Calculated properties

Bi1 I2 La1 O2 (P4mm, tetragonal) was studied in r²SCAN+D3(BJ), where its energy of formation equals -2.19 eV per atom.
Within HSE06+BSE, Br4 Fr1 K3 (Cmmm, orthorhombic) (with the lattice vectors of FrK3Cl4) is found to have a refractive index at 589 nm with excitons of 1.849.
AgCu2AlO4 (I-42m) was studied in r2SCAN, where its density equals 6.030 g/cm³, its mean distance to the nearest neighbour equals 1.907 Å, its lattice constant a equals 5.129 Å, its lattice constant c equals 6.825 Å and its mean distance from the Cu site to its 4 nearest neighbours equals 1.963 Å.
Within LDA, Au1 Ba1 Ga2 Zn1 (I-4m2, tetragonal) is found to have a volume of 21.2 Å³ per atom.
Within r2SCAN, Zn6S2Te3Se (P1) is found to have a calculated smallest direct gap of 1.722 eV.
BaCd4La (F-43m) (on the lattice of BaMg4La) was studied in HSE12, where its calculated band gap equals 0.00 eV.
Ag2GeTe2S (Cmc21) was studied in MACE-MPA-0 (machine-learned potential), where its transverse speed of sound in a polycrystal equals 1.318 km/s and its elastic Debye temperature equals 144.2 K.
Within vdW-DF2, TiIr2In (P4/mmm) (on the lattice of ScIr2In) is found to have a density of states within about 0.2 eV of the Fermi level of 0.865 states/eV per atom and a mean Fermi velocity of 2.739 10⁵ m/s.
Within r2SCAN, Ca4PbTeSe4 (I4/m) is found to have a lowest optical phonon at the zone centre (negative if imaginary) of 53.79 cm⁻¹, a mean electronic relative permittivity of 7.163, a long-wavelength refractive index (mean over directions) of 2.676 and a birefringence (extraordinary less ordinary index) of 0.553.
Within optB86b-vdW, La2TaNb3Au4 (C222) is found to have a density of states within about 0.2 eV of the Fermi level of 1.327 states/eV per atom.
Within PBEsol, AgAuTe2 (P3m1) is found to have a bulk modulus of 56 GPa.
Within HSE06, Mo1 Pt4 W1 (P4/mmm, tetragonal) (uniaxially strained by +1.6% along [001]) is found to have a density of states within about 0.2 eV of the Fermi level of 0.512 states/eV per atom and a uniaxial stress, positive in tension of 4.511 GPa.
Within HISS, As1 Nb1 Zr1 (I4/mmm, tetragonal) (-0.8% (001) biaxial strain) (remark: doubtful) is found to have an energy relative to the unstrained cell of 2.679 meV/atom.
Within PBEsol, V3 W5 (P4/mmm, tetragonal) is found to have a lowest optical phonon at the zone centre (negative if imaginary) of 59.72 cm⁻¹, a resistivity from phonons at 300 K (in the basal plane) of 4.278 μΩ cm, a resistivity from phonons at 300 K (along c) of 5.275 μΩ cm, an electron-phonon coupling constant λ of 0.206 and an electrons' mean free path at 300 K of 18.70 nm.
LaAgPt2Al2 (Cccm) was studied in PET-OMat-S (machine-learned potential), where its volume equals 19.1 Å³ per atom.
Co1 Ir3 Nb4 (I4/mmm, tetragonal) was studied in HSE06, where its density of states within about 0.4 eV of the Fermi level equals 0.698 states/eV per atom, its highest zone-centre vibration of the computed cell equals 261.9 cm⁻¹ and its energy of mixing from NbIr and NbCo in the P4/mmm structure equals 10.78 meV/atom.
Au3 Hf1 S4 (P-43m, cubic) was studied in PBEsol, where its lowest optical phonon at the zone centre (negative if imaginary) equals 14.61 cm⁻¹.
Hf1 N2 Zn1 (I4_1/amd, tetragonal) was studied in LDA, where its calculated band gap equals 0.79 eV.
Within SG4, Sr2AgAl (P4/mmm) is found to have a calculated band gap of 0.00 eV.
Within PET-OMAD-S (machine-learned potential), Ba2Y2Ag2S2Te3Se (Cm) is found to have a volume of 27.3 Å³ per atom.
Within PET-OMat-S (machine-learned potential), Hg2 Mg1 Se2 Te1 (Imm2, orthorhombic) is found to have a bulk modulus of 38 GPa.
Within PET-MAD-S 1.6 (machine-learned potential), Na5F4Br (I4/m) is found to have a bulk modulus of 38 GPa.
Cd3Zn2S3Se2 (R3m) was studied in PBEsol+SOC, where its calculated smallest direct gap equals 0.903 eV.
Within r2SCAN, Mo1 Nb2 Ta1 W2 (Amm2, orthorhombic) is found to have an electron-phonon coupling constant λ of 0.345 and an electrons' mean free path at 300 K of 11.71 nm.